Calculated properties

At the HSE06 hybrid DFT level, ZrAl2 in P6/mmm (-3% uniaxial strain along [1-100]) shows a calculated band-gap energy of 0.00 eV. When unstrained ZrAl2 (P63/mmc) is measured, the band gap is 0 eV (a metal, no gap).

At the DFT-LDA level, CaHgO2 in R-3m (+4.5% [11-20] uniaxial strain, lateral dimensions fixed) shows a calculated band-gap energy of 2.13 eV.

According to r2SCAN meta-GGA, KScC2O6 in R-3 has a calculated band-gap energy of 4.36 eV.

According to HSE06 hybrid DFT, Sr3CdIn6O12Te in R3m has a calculated band-gap energy of 2.04 eV.